Computed values

formula  symmetry  case  functional  strain normal to the (0001) plane [%]
ytterbium carbide (YbC6)  P63/mmc  -1.5% biaxial strain parallel to (0001)  PBEsol  1.317
Cd3Hg2Zn2Te7  R3m  +0.75% biaxial strain in the (0001) plane  PBE  -0.526
SiO2  P6222  +1.2% biaxial strain in the (0001) plane  PBEsol  -1.452
Tl3ClBr2  P-6m2  +2.4% biaxial strain parallel to (0001)  PBE  -2.061
Cd2SSe  R3m  +1.5% biaxial strain parallel to (0001)  PBEsol  -1.337
lanthanum bismuth iron oxide (LaBiFe2O6)  R3  +1% biaxial strain parallel to (0001)  PBE  -0.808
Cu2InGaO4  P-3m1  -2.4% biaxial strain in the (0001) plane  PBE  1.244
TaWSe2Te2  P3m1  +3% biaxial strain in the (0001) plane  rev-vdW-DF2  -1.268
Ge3Si2  R3m  -0.8% biaxial strain in the (0001) plane  PBE  0.283
lithium tantalum niobium oxide (Li2TaNbO6)  R3  +3% biaxial strain parallel to (0001)  PBE  -0.601
TiSnS3Se  P3m1  -3% biaxial strain parallel to (0001)  PBE+D3(BJ)  1.933
zirconium aluminum nitride (Zr2AlN)  P63/mmc  -2% biaxial strain parallel to (0001)  PBE  1.532